{"formula": "Tl2NiAs4Se8", "sg": "P-1", "xc": "r²SCAN+rVV10", "shear modulus G [GPa]": 9, "E [GPa]": 23}